Simulation summary

Q: What does optB88-vdW//rev-vdW-DF2 give for the elementary step CH₃CH₂I* → CH₃CHI* + H* on PF₃-covered Ir(111) with 2.9 preadsorbed PF₃ per nm² (in-plane cell area 1.03 nm²) (remark: the same calculation in rev-vdW-DF2 missed its lab check on clean surfaces' barriers; an adsorbed state may be short-lived; further bonds break past the saddle)?
A: The reverse activation barrier from the separately adsorbed products is 0.82 eV.